Calculated properties

amorphous InGaZnO4 quenched at 270 K/ps, In atom (bonded to 5 O; 3.81 Å from the defect) at interstitial H (charge +1; as a hydroxyl; nearest metals Zn at 2.4 Å, Zn at 2.6 Å, In at 2.7 Å, Ga at 3.0 Å and In at 3.0 Å) | HSE06 on r²SCAN geometries (remark: such values missed their lab check, which had only other elements; a learned potential made the glass; includes a lasting rearrangement of the glass) | ¹¹⁵In quadrupolar coupling constant C_Q 346 MHz